Computed values

[optB88-vdW] Nb3AlC (Pm-3m): calculated bandgap energy = 0.0 eV
[PBEsol] GaAlNi4Hf4Sb2 (I-4, No. 82): volume per atom = 17 Å^3/atom
[HSE06+BSE] NbTaZr2O8F2 (P2, No. 3): Eb (lowest direct exciton) = 0.952 eV, n at 589 nm including e–h interaction = 2.158
[PBEsol] Pt3Zn2Al (Cmmm): frequency of the lowest Γ-point optical mode (negative values denote imaginary frequencies) = -48.41 1/cm
[RS-DDH] LaTe2 (C2/m), +1.5% uniaxial strain along [100]: calculated direct band gap = 1.406 eV
[LDA] Sn2Ge2SeS2Te (Pm, No. 6): hole effective mass (harmonic mean over directions) = 0.574 m_0
[r²SCAN+D3(BJ)-ATM] MgAg2SnSe4 (P-42m): calculated direct band gap = 0.409 eV
[HSE06] Pb4SSe2Te (P2/m, No. 10), +1.6% biaxial strain parallel to (001), zero out-of-plane strain: calculated bandgap energy = 0.7 eV
[r²SCAN] AuSr2O4 (I4/mmm, No. 139): E_form = -1.8 eV per atom
[PBEsol] CaCo2SiGa (I4mm, No. 107): E_form = -0.5 eV per atom
[r²SCAN] Ga6Sb3Se2S (C2/m, No. 12): DOS within ~0.4 eV of EF = 0.346 states/eV per atom, ω_max(Γ) of the simulation cell = 167.3 1/cm
[PBEsol] AlGaNi2 (P4/mmm, No. 123): bulk modulus B = 175 GPa
[HISS] InLi5F8 (I-4m2, No. 119): average electron effective mass = 0.79 m_0
[r²SCAN] LiAgS (Pmn21): mean high-frequency relative permittivity = 5.586, orientationally averaged refractive index in the long-wavelength limit = 2.364
[PET-MAD-S 1.6 (machine-learned potential)] W3Zr2N5 (P-6m2, No. 187): E_form = -0.8 eV per atom
[AM05] IrNbTa2 (Ama2, No. 40) (remark: doubtful: it includes the strain energy of another functional's geometry): E_form = -0.5 eV per atom